When a hexagonal In3Au2(0001) slab (space group P63/mmc, #194) (6.6 Å film) is calculated with DFT (r2SCAN), the calculated band gap E_g is 0.00 eV.
We ran r²SCAN+rVV10 on neutral antisite antimony on the iron sublattice (SbFe) in cubic Fe4BaSb12 (space group Im-3, #204) (34-atom cell) and found that its electronic density of states near the Fermi level (within about 0.4 eV) is 0.265 states/eV per atom, its DOS spin polarization near E_F is -18.20 %, its net spin magnetic moment per cell is 1.019 μB and its maximum spin magnetic moment on a single atom is 0.490 μB.
We ran DFT-PBEsol on BaAu6Ge (space group R-3m) and found that its elastic constant C33 is 117.9 GPa, its elastic constant C44 is 5.19 GPa and its Poisson's ratio (Hill) is 0.423.
When a tetragonal Zn3Pt2Rh(110) slab (space group P4/mmm, #123) (10.7 Å film) is calculated with hybrid DFT (HSE06), the calculated band gap E_g is 0.00 eV.
When hexagonal Sn2Cu2Pd (space group P-6m2, #187) is calculated with hybrid DFT (HSE06), the calculated band gap E_g is 0.00 eV.
When orthorhombic Pd5V (space group Cmmm, #65) is calculated with DFT-PBEsol, the polycrystalline P-wave velocity is 5.284 km/s, the transverse wave speed c_T in a polycrystalline solid is 2.660 km/s and the θ_D^el is 366.6 K.
When substitutional tin on the aluminum site (SnAl) in Rh2O3(II)-type Al2O3 (1 in 16) is calculated with BEEF-vdW (remark: doubtful: the cell isn't fully relaxed), the net spin magnetic moment per cell is 0.924 μB and the maximum spin magnetic moment on a single atom is 0.362 μB.
When a neutral lanthanum-site vacancy (VLa) (16-fold site) in monoclinic La4SbN2 (space group P21/m, #11) (28-atom cell, from the pure elements) is calculated with PET-OMAD-S (machine-learned potential), the formation energy E_f is 1.50 eV.
We ran DFT-PBEsol on a neutral Tc interstitial in KTcCl3 (space group Cc) (40-atom cell, from the pure elements) and found that its formation energy E_f is 3.04 eV.
We ran PBEsol+D3(BJ) on an orthorhombic Sr2Si(110) slab (space group Pnma, #62) (6.4 Å film) and found that its workfunction is 1.02 eV.
When K6H4ClF (space group C2/m) is calculated with HISS, the electron band mass is 0.54 m_0.
When Fe2PtNi4 (space group Cm) is calculated with EAM (force field), the mean atomic volume is 11.3 Å^3/atom.
When P substituting for As in thortveitite-type Ca2As2O7 (space group C2/m) (1 in 6) is calculated with hybrid DFT (HSE06), the lattice parameter a is 7.014 Å, the lattice parameter b is 9.319 Å, the lattice parameter c is 4.889 Å, the average distance from the dopant site to its 4 nearest neighbors is 1.543 Å and the relative variation of the volume per atom is -1.745 %.
We ran HISS on a monoclinic Gd2OS2(110) slab (space group P21/c, #14) (10.6 Å film) and found that its CBM depth below vacuum is 2.29 eV.
We ran DFT (r2SCAN) on neutral antisite lanthanum on the silver sublattice (LaAg) (16-fold site) in cubic Ag5La (space group F-43m, #216) (24-atom cell) and found that its electronic density of states near the Fermi level (within about 0.4 eV) is 0.554 states/eV per atom.
When a tetragonal Cu8As(110) slab (space group I4/mmm, #139) (10.8 Å film) is calculated with MACE-MPA-0 (machine-learned potential), the specific surface energy is 1.58 J m⁻².
We ran DFT-PBEsol on a tetragonal NiMoTiHf(110) slab (space group P4mm, #99) (9.0 Å film) and found that its workfunction is 4.28 eV.
When substitutional aluminum on the germanium site (AlGe) (next to 3 Ir) in hexagonal RhIrMg4Ge2 (space group P-6m2, #187) (1 in 8) is calculated with DFT-PBEsol, the substitution energy is -0.08 eV.
When a monoclinic InRuO4(010) slab (space group P2/c, #13) (11.4 Å film) is calculated with optB88-vdW (remark: not the ground state), the magnetization M is 0.33 μ_B/atom.
When a neutral Pd-on-Au antisite in Pd2AuZn3 (space group P4/mmm) (24-atom cell, from the pure elements) is calculated with DFT-PBEsol, the formation energy E_f is -0.74 eV.
When ZnCdHg6S4Te2Se2 (space group Cm) is calculated with Stillinger-Weber (force field), the mean atomic volume is 27.1 Å^3/atom.
When the (001) surface of W3Mo2Ge2Si8 (space group C2/m) (11.4 Å film) is calculated with DFT-PBEsol, the workfunction is 4.32 eV.
When a neutral nickel-site vacancy (VNi) (site 6 of 7) in orthorhombic GaNi14Ir (space group Amm2, #38) (48-atom cell, from the pure elements) is calculated with PET-OMat-S (machine-learned potential), the formation energy E_f is 1.16 eV.
When the (11-20) surface of Ag4Al3 (space group R-3m) (5.8 Å film) is calculated with DFT-PBEsol, the specific surface energy is 1.12 J m⁻².